| crystal | symmetry | case | method | result |
|---|---|---|---|---|
| AgPSe3 | C2/m | electrons | HSE06+SOC | Seebeck coefficient at 600 K and a carrier concentration of 1e+18 cm⁻³ -672 μV/K; Seebeck coefficient at 600 K and a carrier concentration of 1e+19 cm⁻³ -474 μV/K; Seebeck coefficient at 600 K and a carrier concentration of 1e+20 cm⁻³ -285 μV/K; Seebeck coefficient at 600 K and a carrier concentration of 1e+21 cm⁻³ -122 μV/K |
| rhombohedral MnSi(BO$_3$)$_2$ | R$\bar{3}$, no. 148 | T = 600 K | r2SCAN+U | cubic anharmonicity of the forces at classical thermal amplitudes as a percentage of the harmonic term 16; 4ph percentage of the scattering rate of heat-carrying modes 10; wave-like tunneling share of κ$_L$ in percent 9 |